crystal, system, functional, remark, "Cl 2p3/2 core-level binding energy (CLBE, from the surface's pre-adsorption vacuum level, aligned to one measured peak) [eV]"
am-HfO2 with a surface OH concentration of 6.7 per nm², "Cl atom (bonded to Hf of the surface) of reacted GeCl4 (split into Cl3Ge (on O) and Cl (on Hf)), adsorption density 0.84 nm⁻²", r2SCAN ΔSCF on r2SCAN+rVV10 geometries, "its lab check passed, but had no case like this; one small patch, and a learned potential made the glass; other products may be lower", 202.76